Calculated properties

| Formula | Functional | Remark | Segregation energy relative to the most stable site in bulk Nb (negative = favourable) [eV] |
|---|---|---|---|
| H diffusion along the bcc Nb Σ3[11̄0](112) STGB | GGA-PBEsol | the same calculation in r2SCAN missed its lab check | 0.00 |